Simulation summary

- AlH2(acac) on the Al-terminated NiAl(100) slab, acac: acetylacetonate: optB88-vdW//rev-vdW-DF2 (remark: the same calculation in rev-vdW-DF2 missed its lab check on binding energies; a bond is so stretched that an adsorbate may be little more than its pieces) harmonic free energy of adsorption at 10 Pa (200 °C) -2.24 eV, harmonic free energy of adsorption at 10 Pa (300 °C) -1.92 eV, harmonic free energy of adsorption at 10 Pa (400 °C) -1.60 eV
- Al(iPr-amd)I2 adsorbed on Al-terminated θ-CuAl2(001), iPr-amd: N,N'-diisopropylacetamidinate: rev-vdW-DF2 (remark: this method missed its lab check on binding energies; some starts fell apart, so it may be short-lived) harmonic free energy of adsorption at 10 Pa (200 °C) 0.30 eV
- Cl(ads) on Rh(100): rev-vdW-DF2 (remark: this method missed its lab check on binding energies) harmonic free energy of adsorption at 10 Pa (200 °C) -2.84 eV, harmonic free energy of adsorption at 10 Pa (300 °C) -2.63 eV, harmonic free energy of adsorption at 10 Pa (400 °C) -2.43 eV
- SiBr3CH3 on Si-terminated Mo5Si3(110): rev-vdW-DF2 (remark: this method missed its lab check on binding energies; an adsorbed state has a lower form, perhaps behind a barrier) harmonic free energy of adsorption at 10 Pa (200 °C) 0.81 eV, harmonic free energy of adsorption at 10 Pa (300 °C) 1.07 eV, harmonic free energy of adsorption at 10 Pa (400 °C) 1.32 eV
- H2O2(ads) on Pt(111): optB88-vdW//rev-vdW-DF2 (remark: the same calculation in rev-vdW-DF2 missed its lab check on binding energies; some starts fell apart, so it may be short-lived) harmonic free energy of adsorption at 10 Pa (200 °C) 0.59 eV, harmonic free energy of adsorption at 10 Pa (300 °C) 0.81 eV, harmonic free energy of adsorption at 10 Pa (400 °C) 1.03 eV
- Al(C2H5)2I adsorbed on Al-terminated Al3Ti(110): r²SCAN+rVV10//rev-vdW-DF2 (remark: the same calculation in rev-vdW-DF2 missed its lab check on binding energies; some starts fell apart, so it may be short-lived) harmonic free energy of adsorption at 10 Pa (200 °C) -0.07 eV, harmonic free energy of adsorption at 10 Pa (300 °C) 0.21 eV
- SiH2Br2(ads) on the mixed Sc–Si termination of ScSi(010) (unit cell edges c < a < b): optB88-vdW//rev-vdW-DF2 (remark: the same calculation in rev-vdW-DF2 missed its lab check on binding energies; an adsorbate has partly split; some starts fell apart, so it may be short-lived) harmonic free energy of adsorption at 10 Pa (200 °C) -2.11 eV, harmonic free energy of adsorption at 10 Pa (300 °C) -1.87 eV, harmonic free energy of adsorption at 10 Pa (400 °C) -1.63 eV
- Ir(EtCp)(chd) adsorbed on Ir(100), chd: 1,3-cyclohexadiene: rev-vdW-DF2 (remark: this method missed its lab check on binding energies; an adsorbed state has a lower form, perhaps behind a barrier) harmonic free energy of adsorption at 10 Pa (200 °C) -0.26 eV, harmonic free energy of adsorption at 10 Pa (300 °C) 0.02 eV, harmonic free energy of adsorption at 10 Pa (400 °C) 0.30 eV
- SiCl3F bound to the Si-terminated (210) face of HfSi (unit cell with b < c < a): r²SCAN+rVV10//rev-vdW-DF2 (remark: the same calculation in rev-vdW-DF2 missed its lab check on binding energies) harmonic free energy of adsorption at 10 Pa (200 °C) 0.58 eV, harmonic free energy of adsorption at 10 Pa (300 °C) 0.82 eV, harmonic free energy of adsorption at 10 Pa (400 °C) 1.06 eV
- AlF3 on Al-terminated Ni2Al3(10-11): RPBE//rev-vdW-DF2 (remark: the same calculation in rev-vdW-DF2 missed its lab check on binding energies) harmonic free energy of adsorption at 10 Pa (200 °C) -0.79 eV, harmonic free energy of adsorption at 10 Pa (300 °C) -0.53 eV, harmonic free energy of adsorption at 10 Pa (400 °C) -0.28 eV
- Al(CH3CH(CH2)CH3)2(Me-amd)(ads) on Al3Sc(111) (Al/Sc termination), Me-amd: N,N'-dimethylacetamidinate: optB88-vdW//rev-vdW-DF2 (remark: the same calculation in rev-vdW-DF2 missed its lab check on binding energies) harmonic free energy of adsorption at 10 Pa (200 °C) -0.04 eV, harmonic free energy of adsorption at 10 Pa (300 °C) 0.30 eV